Calculated properties

PBE0@PBE run on SnGeO2 (P4mm) finished: computed E_gap = 1.96 eV
PBE+D3(BJ) run on ZrSSe (P3m1) finished: elastic modulus C33 = 47.47 GPa, elastic modulus C44 = 13.30 GPa
EAM (force field) run on CoAg2Al (P3m1), +0.75% [11-20] uniaxial strain finished: strain energy Es = 0.330 meV/atom, σ (uniaxial, tension positive) = 0.907 GPa
HSE06@PBE run on AlInGa2Zn2O8 (Pm), -1.5% uniaxial strain along [100] finished: computed direct band gap = 3.397 eV
DFT-PBEsol run on ordered Hf0.5Zr0.25Ti0.25O2 (I-42m), ε = +2% along [110], all other strain components zero finished: hole effective mass (harmonic mean over directions) = 1.619 m_e, strain energy Es = 3.408 meV/atom, σ (uniaxial, tension positive) = 5.545 GPa
DFT (LDA) run on ordered Hf0.5Ti0.5Si2 (Amm2) finished: volume per atom = 14.6 Å³ per atom
PBE+D3(BJ) run on AuIn (R-3m) (remark: doubtful) finished: average Fermi velocity = 12.95 10⁵ m/s
DFT-r2SCAN run on BiSbTe3 (Immm) finished: formation enthalpy = -0.02 eV atom⁻¹